{"compound": "Zr5Al3N", "space_group": "P63/mcm", "system": "Ga substituting for Al, 1 in 12", "method": "GGA-PBEsol", "average DOS within approximately ±0.4 eV of the Fermi level [states/eV per atom]": 0.704}
{"compound": "La₄GeP₂Se", "space_group": "P2/m, monoclinic", "method": "r2SCAN meta-GGA", "average DOS within approximately ±0.4 eV of the Fermi level [states/eV per atom]": 0.272}
{"compound": "Ba2Ir2SnSi", "space_group": "P4mm", "system": "Sb substituting for Sn, 1 in 4", "method": "GGA-PBEsol", "average DOS within approximately ±0.4 eV of the Fermi level [states/eV per atom]": 0.606}
{"compound": "Mo₃Ta₂", "space_group": "I4/mmm, tetragonal", "system": "vanadium incorporated on the Mo sublattice (14-fold site), on 1 of 15 sublattice sites", "method": "AM05", "average DOS within approximately ±0.4 eV of the Fermi level [states/eV per atom]": 0.637}
{"compound": "AuCuO₂", "space_group": "P6₃/mmc, hexagonal", "system": "N_O, on 1 of 16 sublattice sites", "method": "r2SCAN meta-GGA", "average DOS within approximately ±0.4 eV of the Fermi level [states/eV per atom]": 0.381, "electron spin polarization in an energy window around E_F [%]": -3.00, "total spin moment m_s of the cell [Bohr magnetons]": 11.91, "largest local magnetic moment (spin contribution) [Bohr magnetons]": 0.906}
{"compound": "alpha-titanium aluminium carbide 312", "system": "Mg_Ti (6-fold site), on 1 of 24 sublattice sites", "method": "BEEF-vdW", "average DOS within approximately ±0.4 eV of the Fermi level [states/eV per atom]": 0.325}
{"compound": "CoRuMgGe", "space_group": "F4̄3m, cubic", "method": "HSE06 hybrid DFT", "average DOS within approximately ±0.4 eV of the Fermi level [states/eV per atom]": 0.268}
{"compound": "La2H5", "space_group": "I41/amd", "method": "r2SCAN meta-GGA", "average DOS within approximately ±0.4 eV of the Fermi level [states/eV per atom]": 0.174}
{"compound": "Hf4RhCu", "space_group": "P4/mmm", "method": "vdW-DF-C09", "average DOS within approximately ±0.4 eV of the Fermi level [states/eV per atom]": 0.699}
{"compound": "Co₂Y₅Si", "space_group": "Fmmm, orthorhombic", "method": "GGA-PBEsol", "average DOS within approximately ±0.4 eV of the Fermi level [states/eV per atom]": 1.026}
{"compound": "Pt2Te", "space_group": "P63/mmc", "method": "r2SCAN+SOC", "average DOS within approximately ±0.4 eV of the Fermi level [states/eV per atom]": 0.459}
{"compound": "Ni₃La₂P₄", "space_group": "P4̄m2, tetragonal", "system": "neutral V_P (3-fold site), 36-site supercell", "method": "r2SCAN meta-GGA", "average DOS within approximately ±0.4 eV of the Fermi level [states/eV per atom]": 0.421}
{"compound": "VMo₂ZrS₈", "space_group": "Pmm2, orthorhombic", "method": "rVV10", "average DOS within approximately ±0.4 eV of the Fermi level [states/eV per atom]": 0.579}
{"compound": "Ca2MgCu3As4", "space_group": "P-4m2", "method": "AM05", "average DOS within approximately ±0.4 eV of the Fermi level [states/eV per atom]": 0.147}
{"compound": "Ti₅GeSb₂", "space_group": "C2/c, monoclinic", "system": "Si_Ge, on 1 of 4 sublattice sites", "method": "SG4", "average DOS within approximately ±0.4 eV of the Fermi level [states/eV per atom]": 0.894}
{"compound": "Al₃ZnSc₃Ge₂", "space_group": "P31m, trigonal", "system": "Sn_Ge, on 1 of 6 sublattice sites", "method": "r2SCAN+SOC", "average DOS within approximately ±0.4 eV of the Fermi level [states/eV per atom]": 0.435}
{"compound": "CuCo₄", "space_group": "P6̄m2, hexagonal", "system": "Au_Cu, 25% Au-doped", "method": "HSE06 hybrid DFT", "remark": "doubtful: the cell isn't fully relaxed", "average DOS within approximately ±0.4 eV of the Fermi level [states/eV per atom]": 0.323, "electron spin polarization in an energy window around E_F [%]": -28.73, "total spin moment m_s of the cell [Bohr magnetons]": 31.42, "largest local magnetic moment (spin contribution) [Bohr magnetons]": 2.193}
{"compound": "Cr₅V₃", "space_group": "P4/mmm, tetragonal", "system": "neutral Oᵢ, 32-site supercell", "method": "r2SCAN meta-GGA", "average DOS within approximately ±0.4 eV of the Fermi level [states/eV per atom]": 0.614}
{"compound": "Ni₂Hf₃Si₄", "space_group": "C2/m, monoclinic", "system": "Ge_Si (3-fold site), on 1 of 12 sublattice sites", "method": "optB88-vdW", "average DOS within approximately ±0.4 eV of the Fermi level [states/eV per atom]": 0.382}
{"compound": "shandite-type In₂Ni₃Se₂", "system": "Te_Se, on 1 of 8 sublattice sites", "method": "SG4", "average DOS within approximately ±0.4 eV of the Fermi level [states/eV per atom]": 0.500}
{"compound": "NbTa₇C₈", "space_group": "P2/m, monoclinic", "system": "Si_C (site 4 of 4), on 1 of 16 sublattice sites", "method": "HSE06 hybrid DFT", "average DOS within approximately ±0.4 eV of the Fermi level [states/eV per atom]": 0.259}
{"compound": "Nb₅Ta₅C₂N₃", "space_group": "P3m1, trigonal", "system": "W_Ta (site 1 of 5), 20% W-doped", "method": "HSE06 hybrid DFT", "average DOS within approximately ±0.4 eV of the Fermi level [states/eV per atom]": 0.323}
{"compound": "Al₅Ag", "space_group": "P4/mmm, tetragonal", "system": "neutral Hᵢ, 24-site supercell", "method": "DFT-LDA", "remark": "doubtful", "average DOS within approximately ±0.4 eV of the Fermi level [states/eV per atom]": 0.340}
{"compound": "In₃Ag₁₃", "space_group": "Amm2, orthorhombic", "system": "neutral V_Ag (site 5 of 7), 32-site supercell", "method": "WC", "average DOS within approximately ±0.4 eV of the Fermi level [states/eV per atom]": 0.271}
{"compound": "Al₁₂MoW₂Ti", "space_group": "Pmm2, orthorhombic", "system": "neutral V_W (site 2 of 2), 32-site supercell", "method": "r2SCAN-L", "average DOS within approximately ±0.4 eV of the Fermi level [states/eV per atom]": 0.345}
{"compound": "Al₅Ba₃", "space_group": "P6₃/mmc, hexagonal", "method": "N12-SX", "average DOS within approximately ±0.4 eV of the Fermi level [states/eV per atom]": 0.340}
{"compound": "Ca3In12Sn", "space_group": "P4/mmm", "system": "Tl substituting for In (site 1 of 5), 1 in 24", "method": "HSE06 hybrid DFT", "average DOS within approximately ±0.4 eV of the Fermi level [states/eV per atom]": 0.423}
{"compound": "CoRh₄V₄", "space_group": "I4/mmm, tetragonal", "system": "Au_Rh, on 1 of 12 sublattice sites", "method": "HSE06 hybrid DFT", "average DOS within approximately ±0.4 eV of the Fermi level [states/eV per atom]": 0.566}
{"compound": "In₁₂ScSr₃", "space_group": "P4/mmm, tetragonal", "system": "neutral V_Sr (site 1 of 2), 32-site supercell", "method": "GGA-PBEsol", "average DOS within approximately ±0.4 eV of the Fermi level [states/eV per atom]": 0.523}
{"compound": "CmSe₂", "space_group": "P4/nmm, tetragonal", "system": "Br_Se (8-fold site), on 1 of 16 sublattice sites", "method": "DFT-LDA", "average DOS within approximately ±0.4 eV of the Fermi level [states/eV per atom]": 0.422, "electron spin polarization in an energy window around E_F [%]": -62.90, "largest local magnetic moment (spin contribution) [Bohr magnetons]": 6.632}
{"compound": "Y5Zn2Bi", "space_group": "I4/mcm", "system": "Zr substituting for Y (14-fold site), 1 in 20", "method": "DFT-LDA", "average DOS within approximately ±0.4 eV of the Fermi level [states/eV per atom]": 1.031}
{"compound": "Y2Pt", "space_group": "Pnma", "system": "Au substituting for Pt, 1 in 8", "method": "r2SCAN+SOC", "average DOS within approximately ±0.4 eV of the Fermi level [states/eV per atom]": 0.880}